Computed values

Compound; Symmetry; Functional; Volumetric mass density [g cm⁻³]; Decomposition energy ΔE_d (compound minus competing phases) [meV atom⁻¹]; Density of states at the Fermi energy [per eV per atom]
trigonal Nd3N2S; P-3m1, No. 164; r2SCAN; 7.11; -6; 0.18